First-principles data

An O atom (bonded to 2 In, 1 Ga and 1 Zn; to 2 In and 2 Zn without the defect; 2.02 Å from the defect) at an O vacancy holding one H (charge +1; as H on metal; the missing O was bonded to 2 In and 1 Ga; nearest metals In at 2.0 Å, Ga at 2.0 Å, In at 2.1 Å, Ga at 3.0 Å and In at 3.5 Å) in amorphous InGaZnO4 of low density (5.24 g/cm³) was studied in HSE06 on r2SCAN geometries (remark: such values missed their lab check; a learned potential made the glass), where its quadrupole coupling C_Q of ¹⁷O equals 2.73 MHz.